Simulation summary

crystal  space group  functional  result
La$_2$Ni$_9$Al  Cmmm, orthorhombic  r²SCAN with spin–orbit coupling  m$_{orb}$(La) for M ∥ b -0.004 Bohr magnetons
Cu2FeInTe4  I-4  r²SCAN with spin–orbit coupling  μ$_{orb}$ of Fe (spins ∥ [−0.40 1 0.35]) 0.137 Bohr magnetons; μ$_{orb}$ of Te (spins ∥ [−0.40 1 0.35]) 0.004 Bohr magnetons; μ$_{orb}$ of Fe (spins ∥ [1 0.10 0.21]) 0.134 Bohr magnetons; μ$_{orb}$ of Te (spins ∥ [1 0.10 0.21]) 0.005 Bohr magnetons
Ni$_2$Pt  Immm, orthorhombic  r²SCAN with spin–orbit coupling  orbital moment μ$_L$ of Ni for spins parallel to the c axis 0.036 Bohr magnetons; orbital moment μ$_L$ of Pt for spins parallel to the c axis 0.109 Bohr magnetons; orbital moment of Ni for a-axis magnetisation -0.002 Bohr magnetons
FePd12Pt3  P4/mmm  r²SCAN with spin–orbit coupling  orbital moment μ$_L$ of Fe for spins parallel to the c axis 0.041 Bohr magnetons; orbital moment of Fe for a-axis magnetisation 0.048 Bohr magnetons